Calculated properties

Task: estimate the r²SCAN result for the Ag-Al-Ga compound Ag₁₂Al₅Ga in P6̄2m.
Answer: formation energy per atom -0.05 eV atom⁻¹

Task: estimate the N12 result for the Mo-Co-Pt compound Mo₄Co₃Pt₃ in P3m1 (remark: doubtful: it includes the strain energy of another functional's geometry).
Answer: formation energy per atom 0.09 eV atom⁻¹

Q: What does WC give for the Mg-Y compound Mg₅Y in P4/mmm?
A: The formation energy per atom is -0.04 eV atom⁻¹.

Task: estimate the r²SCAN result for As1 Ba1 O6 Sb1 in P312.
Answer: formation energy per atom -2.04 eV atom⁻¹

Task: estimate the SevenNet-l3i5 (machine-learned potential) result for chromium aluminum carbide (Cr₅Al₂C₃) in R3̄m.
Answer: formation energy per atom -0.21 eV atom⁻¹

Task: estimate the MS0 result for rock-salt zirconium monosulfide in Fm3̄m.
Answer: formation energy per atom -1.40 eV atom⁻¹

Task: estimate the PET-MAD-S 1.6 (machine-learned potential) result for Hg6 Se5 Te1 in P3̄m1.
Answer: formation energy per atom -0.10 eV atom⁻¹

Task: estimate the LDA result for sodium bismuth selenide (Na₃BiSe₄) in Cmmm (remark: doubtful: it includes the strain energy of another functional's geometry).
Answer: formation energy per atom -0.67 eV atom⁻¹